Tc2FeSr3O9 (P-3m1) by r2SCAN+U -> calculated E_gap 0.00 eV